DFT results

## lead hafnium tin oxide (Pb2HfSnO6) (R3)
r²SCAN results
volume: 13.9 Å³/atom

## intermetallic ZrAuAl (F-43m)
r²SCAN results
volume: 20.8 Å³/atom

## vanadium cobalt boride (V2CoB) (Cmcm)
GGA-PBEsol results
volume: 10.3 Å³/atom

## NaI3Br3 (P-1)
r²SCAN+rVV10 results
volume: 35.0 Å³/atom

## strontium gallium selenide (SrGa2Se4) (I422)
r²SCAN results
volume: 27.1 Å³/atom

## CaLaCo4B4 (P4/mmm)
r²SCAN results
volume: 12.8 Å³/atom

## intermetallic Ba5Ga (P4/mmm)
r²SCAN results
volume: 55.1 Å³/atom

## PbGe2Br6 (P-31m)
r²SCAN+rVV10 results
volume: 31.6 Å³/atom

## K2NbO3(OH) (P2/c)
r²SCAN results
volume: 13.4 Å³/atom

## BeGeN2 (P-4m2)
r²SCAN results
volume: 9.2 Å³/atom

## BaCN2 (Pnnm)
r²SCAN results
volume: 19.4 Å³/atom

## Sr2UN3Br (P-6m2)
r²SCAN results
volume: 21.0 Å³/atom